DFT results

| compound | symmetry | measured | method | result |
|---|---|---|---|---|
| strontianite (SrCO3) | - | formation enthalpy = -1220.1 kJ/mol (298 K) | HSE06 hybrid DFT | formation energy -2.37 eV per atom |
| CsU3O9 | P6/mmm, #191 | - | r2SCAN meta-GGA | formation energy -3.25 eV per atom |
| LiCoMnO4 | Imma | - | r2SCAN meta-GGA | mass density 4.76 g/cc; formation energy ΔE_cp relative to the most competing phases -36 meV per atom; cohesive energy (E_coh) 4.91 eV per atom |
| PbHgO2 | R-3m, #166 | - | vdW-DF-cx | net magnetic moment μ 0.00 μ_B/atom |